{"formula": "diamond(111), with one H on each top C atom", "case": "etch step (*C)3CH + HF(g) → (*C)2CHF + *CH (HF breaking the C-C back bond), 0.88 nm² cell", "xc": "r2SCAN+rVV10", "length of the newly formed C–F bond in the product [Å]": 1.43, "length of the newly formed C–H bond in the product [Å]": 1.03}